Computed values

1. orthorhombic manganese indium chromium sulfide (MnInCrS4) (Imma): r2SCAN (remark: without LO-TO splitting) ω_max(Γ) 358 cm-1
2. orthorhombic potassium sodium aluminum arsenide (K2NaAlAs2) (Ibam): r2SCAN+rVV10 shortest Al–As distance 2.53 Å, shortest Na–As distance 2.92 Å, shortest K–As distance 3.34 Å